r²SCAN, of the electrons alone, at long wavelengths gives BeB₂C₂ (Pmc2₁, no. 26) a refractive index of 2.750 and a birefringence Δn of 0.688.
r²SCAN, of the electrons alone predicts that NbO2I (P21/m) has a refractive index of 2.518 and a birefringence Δn of 0.267.
r²SCAN, of the electrons alone, at long wavelengths predicts that monoclinic Nb₂SrO₆ has a refractive index of 2.172 and a birefringence Δn of 0.178.